orthorhombic Zr4NiPd3Bi4 (Fmm2) | r2SCAN+D3(BJ) | density 9.312 g/cm³ | mean nearest-neighbour (NN) spacing 2.706 Å | length of lattice vector a 6.519 Å | b lattice parameter 8.440 Å | c-axis length 20.47 Å | mean separation ⟨d⟩ between nickel and its 9 closest neighbors 2.740 Å
orthorhombic zirconium monogermanide (Pnma) | AM05 (remark: doubtful: the average over energy may be far from the value at the Fermi level itself, and can even change the other way) | D(E) averaged from about 0.4 eV below to about 0.4 eV above E_F 0.319 states/eV per atom
tetragonal LaMnTiGe2 (I-4m2), (100) surface, 4.1 Å film | r2SCAN meta-GGA (remark: doubtful) | D(E) averaged from about 0.2 eV below to about 0.2 eV above E_F 0.679 states/eV per atom | spin polarisation of the electronic states near the Fermi level -52.84 % | maximum site-projected spin moment 3.234 Bohr magnetons
cubic MnFe2Si (Fm-3m), Co_Fe, 1 in 16 | MACE-MPA-0 (machine-learned potential) | ΔE_sub -0.32 eV
PtCuAl (P-3m1), (11-20) surface, 4.2 Å film | rev-vdW-DF2 (remark: doubtful) | D(E) averaged from about 0.2 eV below to about 0.2 eV above E_F 0.440 states/eV per atom
orthorhombic LiSrAs (Pnma), (010) surface, 11.2 Å film | r2SCAN+rVV10 | surface formation energy 0.85 J/m2
IrSF, nanosheet | r2SCAN meta-GGA | length of lattice vector a 3.351 Å | out-of-plane distance between the outermost atoms 2.308 Å
Ti2V2Mn (Fmmm) | PET-OMat-S (machine-learned potential) | mean atomic volume 14.1 Å^3/atom